Simulation summary

r2SCAN gives Sc5Ru4Pt (P4/mmm) an ε_2^inter(0.5 eV) of 55, an ε_2^inter(0.75 eV) of 23, an ε_2^inter(1 eV) of 15, an ε_2^inter(1.25 eV) of 10, an ε_2^inter(1.5 eV) of 9.2 and an ε_2^inter(2 eV) of 11.
r2SCAN gives Tl2CaIrO6 (P21/c) a m(Ir) of 0.54 μ_B.